DFT results

Compound & System & Functional & Remark & Onset of the O K-edge absorption (where the cross-section reaches 0.25 Mb) [eV] & Centroid of the O K-edge absorption (over 528 to 548 eV) [eV] & Peak energy of the O K-edge absorption (1st of 2 peaks) [eV] & Peak energy of the O K-edge absorption (2nd of 2 peaks) [eV] \\
\hline
InGaZnO$_4$ in a low-density amorphous state at 5.24 g/cm³ & O atom (neighbours Ga at 1.86 Å (which has 4 O), Ga at 1.86 Å (4 O), In at 2.11 Å (5 O)), defect-free quenched configuration #1, spectral broadening 1 eV, measured ZnO peak used as the energy calibration standard & r²SCAN with half a core hole & such values missed their lab check; a learned potential made the glass & 532.31 & 539.16 & 534.5 & 538.5 \\